{"formula": "α-cristobalite SiO2(101) surface with 4.9 single silanol groups per nm²", "case": "surface O atom (bonded to Si, and to Hf of the adsorbate; 0.3 Å below the adsorbate-free surface's top heavy atom) beside the adsorbed product of the step O-Hf(NEt2)3* → O-HfH(NEt2)2* + EtN=CHMe (earlier: Hf(NEt2)4 binds at O-H and loses NEt2 as HNEt2), areal coverage of 0.61 per square nanometer", "xc": "r2SCAN on r2SCAN+rVV10 geometries", "remark": "the product may have lower forms", "Q_Bader of O (ground state) [e]": -1.48, "Bader atomic charge q(O) in the core-hole final state, hole charge counted [e]": -0.84}